1. S/Mo(100) at a coverage of 2.5 atoms/nm², recoil ejection of Mo from the surface, Mo launched straight out along the surface normal, E_recoil = 7.046 eV, 9×Mo-Mo + 1×Mo-S bonds, 0.98 Å under the highest atom, A = 0.79 nm², T = 0 K, one run: r²SCAN molecular dynamics local moment μ_Mo (within atomic spheres, t = 15.13 fs) 0.00 μB, local moment μ_Mo (within atomic spheres, t = 31.7 fs) 3.01 μB, local moment μ_Mo (within atomic spheres, t = 47.5 fs) 3.68 μB, local moment μ_Mo (within atomic spheres, t = 69.68 fs) 4.11 μB, local moment μ_Mo (within atomic spheres, t = 95.03 fs) 4.32 μB, local moment μ_Mo (within atomic spheres, t = 124.76 fs) 4.44 μB